With DFT (PBE), we obtain for the (001) surface of FeS [Pnma] (5.6 Å film) (remark: doubtful) a N(E) within ~0.2 eV of EF of 0.517 states/eV per atom.

Calculations on the (11-20) surface of Ba2PCl [R-3m] (4.6 Å film) with DFT (PBEsol) (remark: doubtful: it includes the strain energy of another functional's geometry) yield a surface energy γ of 0.52 J/m^2.

Calculations on the (11-20) surface of Pb5S3SeTe [R3m] (4.3 Å film) with DFT (PBEsol) yield a CBM depth below vacuum of 3.24 eV.

With DFT (PBE), we obtain for the (110) face of Cu (3.9-Å-thick slab) a work function φ of 4.43 eV. In experiments on it, the work function is 4.5 eV (single crystal, (110) face, angle-resolved photoemission).

Calculations on a thin film exposing the (100) face of WGeSi (thickness t ≈ 8 Å) with DFT (PBEsol) yield a work function φ of 4.91 eV.

With DFT (PBEsol), we obtain for the (001) face of monoclinic BaNi2As2 [C2/m] (11.9-Å-thick slab) (remark: doubtful: it includes the strain energy of another functional's geometry) a surface energy γ of 0.91 J/m^2.

Calculations on monoclinic W2Re2S4TeSe3 [Pm] with r²SCAN+rVV10 yield a calculated band gap Eg of 0.00 eV.

Calculations on a neutral Al vacancy in RhCoAl2 [P4/mmm] (32-atom cell, from the pure elements) with MACE-MPA-0 (machine-learned potential) yield a defect formation energy of 3.02 eV.